We ran transition-state theory on r2SCAN on r2SCAN+rVV10 geometries on one triplet O2 molecule in low-density SiO₂ glass (remark: not checked against measurements; the glass is a bond-switching model; the search can miss sites where the gas takes an electron or reacts; uncertain by an order of magnitude or more; a real film may be far more permeable; in some cells the top is approximate, as no saddle converged, or what the saddle joins is unconfirmed) and found that its log₁₀[P/(mol m⁻¹ s⁻¹ Pa⁻¹)] for the dilute gas at 25 °C, 5-cell median is -13.0, its log₁₀[P/(mol m⁻¹ s⁻¹ Pa⁻¹)] for the dilute gas at 200 °C, 5-cell median is -13.0, its log₁₀[P/(mol m⁻¹ s⁻¹ Pa⁻¹)] for the dilute gas at 400 °C, 5-cell median is -12.9 and its log₁₀[P/(mol m⁻¹ s⁻¹ Pa⁻¹)] for the dilute gas at 900 °C, 5-cell median is -12.7. When one Kr atom in borophosphosilicate glass with three B and two P to 14 Si (modelled as Si28B6P4O75) is calculated with transition-state theory on rev-vdW-DF2 on r2SCAN+rVV10 geometries (remark: not checked against measurements; the glass is a bond-switching model; uncertain by an order of magnitude or more; a real film may be far more permeable; in some cells counted from a lower form of the glass), the log₁₀[P/(mol m⁻¹ s⁻¹ Pa⁻¹)] for the dilute gas at 25 °C, 5-cell median is -41.4, the log₁₀[P/(mol m⁻¹ s⁻¹ Pa⁻¹)] for the dilute gas at 200 °C, 5-cell median is -31.4, the log₁₀[P/(mol m⁻¹ s⁻¹ Pa⁻¹)] for the dilute gas at 400 °C, 5-cell median is -26.3 and the log₁₀[P/(mol m⁻¹ s⁻¹ Pa⁻¹)] for the dilute gas at 900 °C, 5-cell median is -21.1. When one N2 molecule in porous organosilicate glass (SiCOH) with two methyl groups to three Si (modelled as Si27C18O45H54) is calculated with transition-state theory on r2SCAN+rVV10 (remark: not checked against measurements; the glass is a bond-switching model; may be far too high, as there is hardly a barrier; uncertain by an order of magnitude or more; a real film may be far more permeable; in some cells a lower path may be missing, or the top is approximate, as no saddle converged, or what the saddle joins is unconfirmed), the log₁₀[P/(mol m⁻¹ s⁻¹ Pa⁻¹)] for the dilute gas at 25 °C, 5-cell median is -11.4, the log₁₀[P/(mol m⁻¹ s⁻¹ Pa⁻¹)] for the dilute gas at 200 °C, 5-cell median is -11.8 and the log₁₀[P/(mol m⁻¹ s⁻¹ Pa⁻¹)] for the dilute gas at 400 °C, 5-cell median is -12.1. We ran transition-state theory on r2SCAN+rVV10 on one NH3 molecule in a-Si₄O₅N₂ (single-cell bottleneck, center-to-nearest-atom distance 2.31 Å in the pristine glass, closest approach 1.96 Å between H and O) (remark: not checked against measurements; a learned potential made the glass; may hold only below about 10^-3 Pa; one of the path's saddles is unconfirmed, so the barrier may be too low; uncertain by an order of magnitude or more; a real film may be far more permeable) and found that its log_10 of the 25 °C dilute-gas permeability through that cell, expressed in mol s⁻¹ m⁻¹ Pa⁻¹ is -21.5. When one NO molecule in a-SiOCN containing 11 at.% H (Si₄₀O₄₀N₁₈C₁₀H₁₄ cell) is calculated with transition-state theory on r2SCAN+rVV10 (remark: not checked against measurements; the glass is a bond-switching model; the search can miss sites where the gas takes an electron or reacts; uncertain by an order of magnitude or more; a real film may be far more permeable; in some cells the top is approximate, as no saddle converged, or the gas only turns or shifts at the saddle), the log₁₀[P/(mol m⁻¹ s⁻¹ Pa⁻¹)] for the dilute gas at 200 °C, 5-cell median is -19.9 and the log₁₀[P/(mol m⁻¹ s⁻¹ Pa⁻¹)] for the dilute gas at 400 °C, 5-cell median is -18.4. When one H2 molecule in a-InGaZnO₄ is calculated with transition-state theory on r2SCAN on r2SCAN+rVV10 geometries (remark: not checked against measurements; a learned potential made the glass; for the intact gas, which may also react with the glass; uncertain by an order of magnitude or more; a real film may be far more permeable; in some cells a lower path may be missing, or the gas reacts beyond the saddle), the log₁₀[P/(mol m⁻¹ s⁻¹ Pa⁻¹)] for the dilute gas at 25 °C, 5-cell median is -47.2, the log₁₀[P/(mol m⁻¹ s⁻¹ Pa⁻¹)] for the dilute gas at 200 °C, 5-cell median is -34.9 and the log₁₀[P/(mol m⁻¹ s⁻¹ Pa⁻¹)] for the dilute gas at 400 °C, 5-cell median is -28.6. When one CO molecule in methylated silica glass (SiCOH) with three Si atoms per methyl group (simulation cell Si₃₀C₁₀O₅₅H₃₀) is calculated with transition-state theory on PBE0-D3(BJ) on r2SCAN+rVV10 geometries (remark: not checked against measurements; the glass is a bond-switching model; uncertain by an order of magnitude or more; a real film may be far more permeable; in some cells the gas only turns or shifts at the saddle, or the top is approximate, as no saddle converged, or a lower path may be missing), the log₁₀[P/(mol m⁻¹ s⁻¹ Pa⁻¹)] for the dilute gas at 25 °C, 5-cell median is -23.3, the log₁₀[P/(mol m⁻¹ s⁻¹ Pa⁻¹)] for the dilute gas at 200 °C, 5-cell median is -20.1 and the log₁₀[P/(mol m⁻¹ s⁻¹ Pa⁻¹)] for the dilute gas at 400 °C, 5-cell median is -18.4. When one CO2 molecule in PSG with a cation fraction P/(P + Si) of 1/9 (model Si₃₂P₄O₇₄) (at the migration bottleneck of one glass model, inside a ring with 8 Si, 2 P and 10 O members, centred 2.21 Å from the nearest atom before gas insertion, tightest contact 2.60 Å from guest C to host O) is calculated with transition-state theory on r2SCAN+rVV10 (remark: not checked against measurements; the glass is a bond-switching model; may hold only below about 10^4 Pa; uncertain by an order of magnitude or more; a real film may be far more permeable), the log_10 of the 25 °C dilute-gas permeability through that cell, expressed in mol s⁻¹ m⁻¹ Pa⁻¹ is -24.9. We ran transition-state theory on r2SCAN+rVV10 on one HCl molecule in fluorosilicate glass (SiOF) with 7% F (modelled as Si36F8O68) (at one cell's bottleneck, in a ring of 11 Si and 11 O atoms, centred 2.2 Å from the nearest atom of the undisturbed glass, closest contact H to F 2.31 Å) (remark: not checked against measurements; the glass is a bond-switching model; uncertain by an order of magnitude or more; a real film may be far more permeable) and found that its log_10 of the 200 °C dilute-gas permeability through that cell, expressed in mol s⁻¹ m⁻¹ Pa⁻¹ is -21.9, its log_10 of the 400 °C dilute-gas permeability through that cell, expressed in mol s⁻¹ m⁻¹ Pa⁻¹ is -19.8 and its log_10 of the 900 °C dilute-gas permeability through that cell, expressed in mol s⁻¹ m⁻¹ Pa⁻¹ is -17.6. When one HCl molecule in hydrogenated amorphous silicon carbonitride (SiCN:H) with 39% H (modelled as Si36N22C28H54) is calculated with transition-state theory on r2SCAN+rVV10 (remark: not checked against measurements; the glass is a bond-switching model; for the intact gas, which may also react with the glass; uncertain by an order of magnitude or more; a real film may be far more permeable; in some cells what the saddle joins is unconfirmed, or the top is approximate, as no saddle converged, or the gas reacts beyond the saddle, or one of the path's saddles is unconfirmed, so the barrier may be too low), the log₁₀[P/(mol m⁻¹ s⁻¹ Pa⁻¹)] for the dilute gas at 200 °C, 5-cell median is -22.6 and the log₁₀[P/(mol m⁻¹ s⁻¹ Pa⁻¹)] for the dilute gas at 400 °C, 5-cell median is -20.2. We ran transition-state theory on r2SCAN+rVV10 on one NO molecule in amorphous SiOC (9 at.% C, no H, modeled as Si₄₂C₁₀O₆₄) (at the migration bottleneck of one glass model, inside a ring with 10 Si, 1 C and 9 O members, centred 2.35 Å from the nearest atom before gas insertion, tightest contact 2.46 Å from guest N to host O) (remark: not checked against measurements; the glass is a bond-switching model; the search can miss sites where the gas takes an electron or reacts; uncertain by an order of magnitude or more; a real film may be far more permeable) and found that its log_10 of the 25 °C dilute-gas permeability through that cell, expressed in mol s⁻¹ m⁻¹ Pa⁻¹ is -20.8, its log_10 of the 200 °C dilute-gas permeability through that cell, expressed in mol s⁻¹ m⁻¹ Pa⁻¹ is -18.8, its log_10 of the 400 °C dilute-gas permeability through that cell, expressed in mol s⁻¹ m⁻¹ Pa⁻¹ is -17.7 and its log_10 of the 900 °C dilute-gas permeability through that cell, expressed in mol s⁻¹ m⁻¹ Pa⁻¹ is -16.5. We ran transition-state theory on r2SCAN+rVV10 on one CO2 molecule in hydrogenated amorphous carbon (a-C:H, 36 at.% H, C₉₆H₅₄ cell) (bottleneck of a single cell, C24 ring, center 2.03 Å from nearest unperturbed host atom, min. contact O–H 1.91 Å) (remark: not checked against measurements; the glass is a bond-switching model; for the intact gas, which may also react with the glass; uncertain by an order of magnitude or more; a real film may be far more permeable) and found that its log_10 of the 200 °C dilute-gas permeability through that cell, expressed in mol s⁻¹ m⁻¹ Pa⁻¹ is -25.4 and its log_10 of the 400 °C dilute-gas permeability through that cell, expressed in mol s⁻¹ m⁻¹ Pa⁻¹ is -22.5.